DFT results

AuC2N3 (No. 63) by rev-vdW-DF2 (remark: without LO-TO splitting) => highest optical phonon frequency at Γ 2403 1/cm